DFT results

Mg3MoO6 (R3), Au substituting for Mg (site 2 of 3), 16.7% Au / HSE12 (remark: doubtful) / theoretical width of the largest electronic gap close to EF: 1.803 eV
Sc3InAl4N8 (Pm) / DFT (LDA) / theoretical width of the largest electronic gap close to EF: 2.803 eV / theoretical occupied-unoccupied gap: 2.803 eV
BeZn₂STe₂ (P6₃mc), Cl dopant on a S site (Cl_S), 1 in 8 / GAM (remark: doubtful: the moment doesn't fit the electron count, so bands are partly filled on this k-mesh) / theoretical width of the largest electronic gap close to EF: 0.725 eV / theoretical occupied-unoccupied gap: 0.000 eV
ordered Ba₀.₂Sr₀.₈O (C2/m), Se dopant on an O site (Se_O) (next to 2 Ba and 4 Sr), 4% Se / DFT (r2SCAN) / theoretical width of the largest electronic gap close to EF: 3.230 eV / theoretical occupied-unoccupied gap: 3.230 eV
thortveitite-type Sc2Ge2O7 (C2/m), Lu substituting for Sc, 1 in 8 / hybrid DFT (HSE06) / theoretical width of the largest electronic gap close to EF: 6.212 eV / theoretical occupied-unoccupied gap: 6.212 eV
Cd2HgZnS4 (Pm), P substituting for S (next to 3 Cd and 1 Zn), 25% P / hybrid DFT (HSE06) / theoretical width of the largest electronic gap close to EF: 0.507 eV / theoretical occupied-unoccupied gap: 0.000 eV
FrTl3I4 (Cmmm), Zn substituting for Tl (site 1 of 2), 1 in 12 / DD-RSH-CAM / theoretical width of the largest electronic gap close to EF: 1.723 eV / theoretical occupied-unoccupied gap: 1.718 eV / total spin magnetic moment of the cell: 1 μB / highest spin moment of any atom: 0.544 μB
Ba₄PtO₆ (R-3c), Nb dopant on a Pt site (Nb_Pt), 1 in 4 / hybrid DFT (HSE06) (remark: doubtful: the run may have ended in a false, metastable or unconverged electronic or spin state) / theoretical width of the largest electronic gap close to EF: 3.039 eV / theoretical occupied-unoccupied gap: 0.000 eV